Computed values

Compound, Space group, System, Theory, Result
Be6CdHgSe8, F-43m, -, LDA, volume 19.0 Å^3/atom
In4Al3P4As3, R3m, at 1 GPa, HSE06, theoretical smallest direct gap 1.649 eV